Calculated properties

When a neutral Ni vacancy (12-fold site) in SrNi6P2 (space group P4/mmm) (36-atom cell, from the pure elements) is calculated with DFT-r2SCAN, the defect formation energy is 1.04 eV.
When a neutral indium antisite on the aluminum site (next to 3 P and 1 Sb) in ordered In0.5Al0.5P0.5Sb0.5 (space group R3m, #160) (32-atom cell, μi = μi(pure element)) is calculated with MACE-MPA-0 (machine-learned potential), the defect formation energy is 0.12 eV.
We ran DFT-r2SCAN on the neutral lanthanum vacancy (site 1 of 2) in La8Ge5As (space group I-4, #82) (28-atom cell, μi = μi(pure element)) and found that its defect formation energy is 2.76 eV.
We ran DFT-HSE06 on the neutral gold vacancy in Pd3Au4Bi (space group I4/mmm, #139) (32-atom cell, μi = μi(pure element)) (remark: doubtful: it includes the strain energy of another functional's geometry) and found that its defect formation energy is 0.92 eV.